Simulation summary

[HSE06 hybrid DFT] IrAuSn4, (101)-cut slab, about 11 Å thick ({111} on the underlying cubic axes), with Ge for the outermost Sn: vacuum work function = 4.5 eV
[r2SCAN meta-GGA] D023 MgAg3 (I4/mmm), (100) surface, 4.1 Å film (remark: doubtful): vacuum work function = 4.2 eV
[rev-vdW-DF2] Ge2SeTe (R3m), sheet, 3 layers (remark: doubtful): vacuum work function = 3.8 eV
[HSE06 hybrid DFT] FeCo4Ni4 (I4/mmm, #139), (001) face, 5.2 Å film (remark: doubtful: the run may have ended in a false, metastable or unconverged electronic or spin state): vacuum work function = 4.3 eV
[SG4] UBC (Cmcm, #63), (100) face, 5.4 Å film: vacuum work function = 3.4 eV
[SOGGA] BaPd2Ga (R-3m, #166), (10-10) face, 7.6 Å film: vacuum work function = 3.2 eV
[DFT (PBEsol)] Ba4PdCuZn2 (P-6m2, #187), (11-20) face, 6.7 Å film: vacuum work function = 2.6 eV
[DFT (PBEsol)] YbNi2B2C (I4/mmm, #139), (100) face, 3.5 Å film: vacuum work function = 4.2 eV
[DFT (PBEsol)] Mg3Ag2Ga9 (C2/m, #12), (100) face, 12.0 Å film: vacuum work function = 4.0 eV
[HSE06 hybrid DFT] Ta2NbWC4 (P4mm), (110) surface, 8.8 Å film: vacuum work function = 3.7 eV
[HSE06 hybrid DFT] CoNi2Zn (I4/mmm), (100) surface, 7.1 Å film (remark: doubtful: the cells may be in different spin or electronic states, so their differences needn't come from the stated change): vacuum work function = 4.4 eV
[HSE12] Mn5Ga6 (Immm), (001) surface, 11.8 Å film: vacuum work function = 4.3 eV